Calculated properties

crystal & system & functional & shortest distance from the molecule's W to the surface's Ru [Å] & shortest distance from the molecule's F to the surface's Ru [Å] & elongation of the molecule's most stretched W-F bond on adsorption [%] & net Bader charge of the adsorbed molecule [e] \\
\hline
bare Ru(0001) & WF6 adsorbed, 1.01 nm² cell & r2SCAN+rVV10 & 2.42 & 2.06 & 16 & -1.10 \\